{"compound": "IrPTe", "space_group": "Pca21, #29", "method": "r2SCAN+SOC", "calculated lowest direct band-gap energy E_dir [eV]": 1.636}
{"compound": "AlCsH2", "space_group": "Cmcm, #63", "method": "vdW-DF3-opt2", "calculated lowest direct band-gap energy E_dir [eV]": 0.837}
{"compound": "ordered CuTe0.5Se1.5", "space_group": "Cc, #9", "method": "TM", "calculated lowest direct band-gap energy E_dir [eV]": 0.798}
{"compound": "ZrBrCl", "space_group": "R3m, #160", "system": "free-standing 2D crystal, 3-layer-thick film", "method": "N12-SX", "calculated lowest direct band-gap energy E_dir [eV]": 1.313}
{"compound": "SnPbSTe", "space_group": "P21/m, #11", "system": "(0 1 0) surface plane, t_film = 8.6 Å", "method": "GW (G0W0@r2SCAN)", "calculated lowest direct band-gap energy E_dir [eV]": 1.996}
{"compound": "InBi3S6", "space_group": "P21/m, #11", "method": "r²SCAN", "calculated lowest direct band-gap energy E_dir [eV]": 1.005}
{"compound": "Bi2Ba2O2Te3", "space_group": "C2/m, #12", "system": "(0 1 0) surface plane, t_film = 8.7 Å", "method": "PBEsol+D3(BJ)", "calculated lowest direct band-gap energy E_dir [eV]": 1.075}
{"compound": "ThCs2Cl6", "space_group": "Fm-3m, #225", "system": "(1 1 1) surface plane, t_film = 6.2 Å", "method": "HSEsol", "calculated lowest direct band-gap energy E_dir [eV]": 6.631}